Simulation summary

r²SCAN+rVV10 gives 3R-MoSe2 a volume of 20.6 Å³/atom.

r²SCANh gives KBa31Ti7PN32 (P1) a volume of 20.9 Å³/atom.

r²SCAN predicts that GdAl22O34 (P-1) has a volume of 10.7 Å³/atom.

r²SCAN gives the magnesium mercury beryllium fluoride Mg3Hg2Be5F20 (I41/a) a volume of 9.9 Å³/atom.

r²SCAN+rVV10 gives SnAs (P63/mmc) a volume of 29.3 Å³/atom.

r²SCAN+rVV10 gives Al3SbTe3 (Cm) a volume of 30.7 Å³/atom.

r²SCANh gives the mercury gallium oxide HgGaO2 (P2/m) a volume of 15.3 Å³/atom.

r²SCAN gives Na12Nb4O15(O2) (P1) a volume of 12.2 Å³/atom.